Simulation summary

harmonic transition-state theory on RPBE//rev-vdW-DF2 run on CHCHCHCHCH* → CHCHCHCCH* + H* on the Si-terminated TaSi₂(10-12) surface (remark: the surface itself rearranges) finished: log10 of the forward rate constant in s⁻¹ (200 °C) = 5.5, log10 of the forward rate constant in s⁻¹ (300 °C) = 6.9, log10 of the forward rate constant in s⁻¹ (400 °C) = 7.9, log10 of the backward rate constant in s⁻¹ (300 °C, per site at unit coverages) = 4.3
HSE06-D3(BJ)//r2SCAN+rVV10 run on LaF₃(0001) facet, reaction La* + 3 F* + 3 H(Me2amd)(g) → La vacancy + La(Me2amd)3(g) + 3 HF(g) (Me2amd = N,N'-dimethylacetamidinate) at a top La atom (originally bonded to 9 F), 1.33 nm² slab cell (remark: r2SCAN+rVV10 missed its lab check on which materials etch) finished: overall reaction energy per atom removed = 7.39 eV
r2SCAN+rVV10 run on w-Al₀.₆₇Sc₀.₃₃N(0001) capacitor (Pt(111) electrodes, shorted, V = 0), 8 cation planes thick, ordered alloy with zigzag chains of the rarer cation, fcc Pt strained to fit the film, single domain, with 1 N added for each outermost cation at its top interface, polarized toward the top interface (remark: not checked against measurements) finished: out-of-plane polarization in the film's middle as a share of the bulk's = 99 %
PBE0-D3(BJ)//ωB97X-D3(BJ) run on gaseous Si(SiCl3)Cl, name: chloro(trichlorosilyl)silicon finished: vertical ionization energy = 8.82 eV, adiabatic ionization energy = 8.35 eV
r2SCAN + Landauer transport run on Σ11 (113)[1-10] symmetric tilt grain boundary in CsCl-type IrAl (remark: this method missed its lab check on pure metals' clean boundaries; may not be converged) finished: specific resistance = 9.09 fΩ m², mean electron reflection probability = 74.0 %, Landauer conductance per area = 0.08137 ×10¹⁵ S/m²
r2SCAN+rVV10 run on isolated Cu atom adsorbed on Ru(0001) covered by two pseudomorphic Au overlayers (remark: the added element's arrangement is assumed) finished: distance to the nearest Au atom (at the easiest hop's saddle) = 2.43 Å, height above the clean surface's outermost atom (at the easiest hop's saddle) = 1.90 Å, Bader charge (at the easiest hop's saddle) = 0.38 e, magnitude of its Hirshfeld spin moment (at the easiest hop's saddle) = 0.00 μB
scalar-relativistic r2SCAN run on an isolated pair of neutral B and Ne atoms, lowest electronic state found, spin-unrestricted finished: expectation value of S² (0.25 Å apart) = 3.75, expectation value of S² (0.3 Å apart) = 3.75, expectation value of S² (0.35 Å apart) = 3.75, expectation value of S² (0.4 Å apart) = 0.75, expectation value of S² (0.45 Å apart) = 0.75, expectation value of S² (0.5 Å apart) = 0.75
optB88-vdW//rev-vdW-DF2 run on RuO₄* → RuO₃* + O* on the Al-terminated RuAl(100) surface (remark: the same calculation in rev-vdW-DF2 missed its lab check; the surface itself rearranges; the barrier may be too low, as DFT didn't follow the whole path) finished: activation barrier from the adsorbed reactant = 0.76 eV
HISS run on m-HfO₂, Li_Hf, spin state with total moment 1 μB for defect charge 0 and 0 μB for defect charge -1 (remark: such values missed their lab check) finished: relaxation energy (charge 0, from the geometry of charge -1) = 1.68 eV, Huang Rhys factor (charge 0, from the geometry of charge -1) = 48, effective phonon energy (charge 0, along the 0/-1 configuration coordinate) = 31 meV, relaxation energy (charge -1, from the geometry of charge 0) = 1.75 eV, Huang Rhys factor (charge -1, from the geometry of charge 0) = 51, effective phonon energy (charge -1, along the 0/-1 configuration coordinate) = 31 meV
PBEsol ΔSCF on r2SCAN+rVV10 geometries run on pristine Ir(111), surface Ir atom (bonded to 9 Ir, and to Ru of the adsorbate; level with the adsorbate-free surface's top heavy atom; one of 2 alike) beside reacted RuCp2 (split into C10H8Ru (on Ir) and 2 × H (on Ir)), at a coverage of 0.98/nm² (remark: its lab check passed, but had no case like this; other products may be lower) finished: core-level Ir 4f7/2 binding energy (from the Fermi level, calibrated to one measured line) = 60.38 eV, core-level Ir 4f7/2 binding-energy shift (relative to the substrate's own line) = -0.43 eV
r2SCAN run on sigma-5 (310)[001] symmetric tilt grain boundary in fcc Rh with F impurity, on the most open Rh site of the GB, 1 solute/0.91 nm² (remark: this method missed its lab check) finished: segregation energy from a substitutional site in bulk Rh (negative if bound) = -1.23 eV
a collision-limit estimate on ωB97M-V//PBE0-D3(BJ) run on gas-phase reaction Ga(SiMe3)Cl2 → GaCl2 + SiMe3 (remark: not checked against measurements) finished: log10 of an upper bound on the high-pressure rate constant in s⁻¹ (200 °C) = -15.8, log10 of an upper bound on the high-pressure rate constant in s⁻¹ (300 °C) = -9.8, log10 of an upper bound on the high-pressure rate constant in s⁻¹ (400 °C) = -5.6
LAK on r2SCAN geometries run on amorphous InGaZnO₄ quenched at 270 K/ps, Zn atom (bonded to 4 O; 3.73 Å from the defect) at an O vacancy holding one H (charge +1; as H on metal; the missing O was bonded to 2 In and 2 Ga; nearest metals Ga at 1.9 Å, In at 2.2 Å, Ga at 2.6 Å, In at 2.8 Å and In at 3.5 Å) (remark: such values missed their lab check; a learned potential made the glass; the sign means little, as η is near 1) finished: quadrupole coupling C_Q of ⁶⁷Zn = 13.2 MHz
HSE06 on r2SCAN geometries run on indium gallium oxide (amorphous, 1 In per 1 Ga), In atom (bonded to 7 O at 2.09 to 2.53 Å), sample 4, generated by quenching, no defect introduced (remark: such values missed their lab check, which had only other elements; a learned potential made the glass) finished: quadrupole coupling C_Q of ¹¹⁵In = -195 MHz
harmonic transition-state theory on r2SCAN+rVV10//rev-vdW-DF2 run on reaction Al(CH3CH(CH2)CH3)2(hfac)* → Al(CH3CH(CH2)CH3)2* + hfac* on Al-terminated θ-CuAl2(001), hfac: hexafluoroacetylacetonate (remark: the same calculation in rev-vdW-DF2 missed its lab check on barriers; DFT didn't follow the whole path) finished: log10 of the forward rate constant in s⁻¹ (200 °C) = 4.4, log10 of the forward rate constant in s⁻¹ (300 °C) = 6.1, log10 of the forward rate constant in s⁻¹ (400 °C) = 7.3, log10 of the reaction probability per collision from the gas (300 °C) = 0.0
PBEsol run on a single Mo adatom at a close-packed step, with Si in every second site of its edge, of Mo(110) (remark: the same calculation in r2SCAN+rVV10 missed its lab check on metal adatoms; the adatom is metastable, as it's lower once it enters or rearranges the surface; the added element's arrangement is assumed) finished: adsorption energy at the step's foot, from the free atom (negative if bound) = -6.332 eV